Calculated properties

| compound | symmetry | theory | result |
|---|---|---|---|
| Hf3In5 | Cmmm, no. 65 | r2SCAN | formation energy -0.2 eV/atom |
| La6In5Bi | Immm | r2SCAN | colour CIELAB (L*) 81; colour CIELAB (a*) 0.00; colour CIELAB (b*) 6; colour CIELAB (C*) 6 |